Within PBEsol, orthorhombic ordered Cd0.25Zn0.75Te0.5Se0.5 in Amm2 is found to have a volume of 26.5 Å³/atom.